Simulation summary

Nb2Ta (C2/m), +0.5% uniaxial strain along [100] by PBEsol (remark: doubtful: it relaxed to a cell whose proportions differ from the given one's by over 8%) → density of electronic states g(E) within roughly 0.2 eV on either side of the Fermi level 1.418 states/eV per atom, average Fermi velocity 4.703 10⁵ m/s, energy relative to the unstrained structure 0.210 meV atom⁻¹, stress along the uniaxial loading direction (positive for tension) 0.619 GPa
delafossite PtCoO2, pressure: 10 GPa by LDA → average volume per atom 9.5 Å3/atom
CaCuO2 (P4/mmm), -0.8% biaxial strain in the (110) plane by PBEsol → density of electronic states g(E) within roughly 0.2 eV on either side of the Fermi level 0.175 states/eV per atom, average Fermi velocity 6.710 10⁵ m/s, polarization-averaged intraband plasma energy 4.389 eV, direction-averaged ρλ 18.02 10⁻¹⁶ Ω m², energy relative to the unstrained structure 1.264 meV atom⁻¹, average in-plane stress (σxx + σyy)/2 (tensile > 0) -2.257 GPa
IrGe (P213) by HISS → computed energy band gap 0.00 eV [lab value: IrGe (phase not stated): band gap 0 eV (a metal, no gap)]